Computed values

Al2CoCu2(110) surface (space group I4mm, tetragonal), 8.4 Å film by PBEsol+DMFT → largest screened d-shell local moment in the paramagnetic phase 0.883 μB, max. d-shell μ_inst 1.566 μB, m*/m_band 1.890